Calculated properties

amorphous SiO2 (4.1 OH/nm²), etch step (*O)3Si(OH) + HCl(g) → (*O)2SiCl(OH) + *OH (HCl breaking the Si-O back bond), initial d(Si–O) = 1.59, 1.61, 1.64, 1.65 Å at one Si site, 1.45 nm² supercell by ωB97M-V//r²SCAN+rVV10 (remark: not checked against measurements; one patch of a glass that a learned potential made; one site of one small amorphous model; the surface is metastable, as it has a lower form) => adsorption energy before reaction (negative if bound) -0.41 eV, reaction energy (from the separated reactants to the product) 0.54 eV, reaction energy (from the separated reactants to the product, at the best site found) -0.66 eV